Computed values

Formula, Space group, Functional, Remark, Result
BaPuO4(OH)·H2O, P-1, r2SCAN shifted to the HSE06 gap, -, direct optical absorption onset E_onset at 1 μm⁻¹ 3.80 eV; calculated optical absorption onset relative to Eg 0.20 eV; direct optical absorption onset E_onset at 10 μm⁻¹ 4.10 eV; α at 589 nm (direct transitions only) 0.00 per μm; theoretical maximum power conversion efficiency of a 0.5 μm thick solar cell from direct absorption 0.3 %
Ba3Nb2O5S2, I4/mmm, r2SCAN meta-GGA, "metallic, and in good metals electrons carry most of the heat", ratio of bulk modulus to shear modulus 1.71; compressional wave velocity 5.54 km s⁻¹; sound velocity vT (shear mode) 3.18 km s⁻¹; vm 3.53 km s⁻¹; T_Debye 405 K; minimum lattice thermal conductivity 0.98 W/(m K)